Computed values

Substitutional lanthanum in cubic diamond (C) (charge state -1) was studied in PBEsol (partly with r2SCAN force constants) + T-matrix (remark: not checked against measurements; from a small supercell, whose images affect the defect strongly), where its ν_res, lowest resonant scattering frequency of phonons, sharp or broad, from phase shifts equals 4.1 THz.
Within PBEsol (partly with r2SCAN force constants) + T-matrix, substitutional molybdenum on the silicon site in zinc-blende SiC (charge state +2) (remark: not checked against measurements; the defect's scattering is probably a little low; a charged defect's resonance can depend on the cell's size; from a small supercell, whose images affect the defect strongly) is found to have a ν_res, lowest resonant scattering frequency of phonons, sharp or broad, from phase shifts of 5.4 THz.
Ca on Zn's site in wurtzite ZnO (P63mc) (neutral) was studied in HSE06 (partly with r2SCAN force constants) + T-matrix (remark: not checked against measurements), where its ν_res, lowest resonant scattering frequency of phonons, sharp or broad, from phase shifts equals 2.8 THz.
Within PBEsol (partly with r2SCAN force constants) + T-matrix, a molybdenum interstitial in cubic GaAs (neutral charge state) (remark: not checked against measurements; from a small supercell, whose images affect the defect strongly; the force constants are rough) is found to have a ν_res, lowest resonant scattering frequency of phonons, sharp or broad, from phase shifts of 1.6 THz.
Within HSE06 (partly with r2SCAN force constants) + T-matrix, substitutional silicon on the zirconium site in m-ZrO2 (neutral, Si relaxed off-center) (remark: not checked against measurements; the host's anharmonic force constants fit less well than usual) is found to have a ν_res, lowest resonant scattering frequency of phonons, sharp or broad, from phase shifts of 5.4 THz.
Se on N's site in β-Si3N4 (P63/m) (2c (on the threefold axis) N site, charge -1) was studied in r2SCAN + T-matrix (remark: not checked against measurements; the defect's scattering is probably a little low; a charged defect's resonance can depend on the cell's size; this method makes the pure crystal's conductivity far too high), where its ν_res, lowest resonant scattering frequency of phonons, sharp or broad, from phase shifts equals 4.3 THz.
Substitutional sodium on the aluminum site in cubic AlSb (charge state -2) was studied in r2SCAN + T-matrix (remark: not checked against measurements; the defect's scattering is probably a little low; a charged defect's resonance can depend on the cell's size), where its ν_res, lowest resonant scattering frequency of phonons, sharp or broad, from phase shifts equals 1.2 THz.
A copper interstitial in zinc-blende GaSb (F-43m) (charge state +1) was studied in r2SCAN + T-matrix (remark: not checked against measurements; the defect's scattering is probably a little low; a charged defect's resonance can depend on the cell's size), where its ν_res, lowest resonant scattering frequency of phonons, sharp or broad, from phase shifts equals 1.5 THz.